Simulation summary

According to HSEsol, RbTaS3 (P6_3/mmc, no. 194) has an E_f of -1.21 eV per atom.

According to r2SCAN meta-GGA, Hf2GeSiO8 (I-4, no. 82) has an E_f of -3.11 eV per atom.

At the DFT (PBEsol) level, Li4Ag2In (Cmmm, no. 65) shows an E_f of -0.18 eV per atom.

At the r²SCAN+rVV10 level, NbTe3Br6 (P1, no. 1) shows an E_f of -0.63 eV per atom.

According to HSEsol, Au3InCl6 (R-3, no. 148) has an E_f of -0.61 eV per atom.

According to r2SCAN meta-GGA, KCu2P (R-3m, no. 166) has an E_f of -0.25 eV per atom.

At the r2SCAN meta-GGA level, Rb2NiP2 (I4/m, no. 87) shows an E_f of -0.45 eV per atom.

At the r²SCAN+rVV10 level, Hg7O6Cl2 (P-1, no. 2) shows an E_f of -0.51 eV per atom.